DFT results

[PBE+D3(BJ)] TaMo2ReS4Te4 (Pm): mean distance from Mo to its 2 nearest neighbours = 2.406 Å, mean distance from Ta to its 2 nearest neighbours = 2.451 Å